Simulation summary

Within r2SCAN+rVV10, the reaction P-O + H2O → P-OH + H-O of one molecule with one P-O bond in borophosphosilicate glass with three B and two P to 14 Si (modelled as Si28B6P4O75) (at one 1.57 Å bond picked for a low transition state, with the attacked P bonded to 4 O, and the leaving O to 1 P and 1 Si at an angle of 128° to the bond, with the molecule beside it, before it reacts) (remark: the glass is a bond-switching model) is found to have a distance from the attacked P to the leaving O of 1.57 Å, a distance from the attacked P to the molecule's O of 3.15 Å, a distance from the molecule's O to the transferred H of 0.97 Å and a distance from the leaving O to the transferred H of 4.34 Å.
The reaction P-O + HF → P-F + H-O of one molecule with one P-O bond in glassy phosphosilicate network of composition Si$_{32}$P$_4$O$_{74}$ with 0.125 P atoms per Si (at one 1.55 Å bond picked as typical, with the attacked P bonded to 4 O, and the leaving O to 1 P and 1 Si at an angle of 147° to the bond, with the molecule beside it, before it reacts) was studied in r2SCAN+rVV10 (remark: the glass is a bond-switching model), where its distance from the attacked P to the leaving O equals 1.54 Å, its distance from the attacked P to the molecule's F equals 3.06 Å, its distance from the molecule's F to the transferred H equals 1.03 Å and its distance from the leaving O to the transferred H equals 3.59 Å.